Simulation summary

According to r2SCAN, tin-site aluminum (site 2 of 2) in AgSn2As3 (space group Cc) (1 out of 12) has a unit-cell parameter a of 7.357 angstrom, a b lattice parameter of 12.87 angstrom, a lattice constant c of 7.322 angstrom, a mean dopant-site bond length (CN = 4) of 2.481 angstrom and a volumetric strain based on volume per atom of -1.509 %.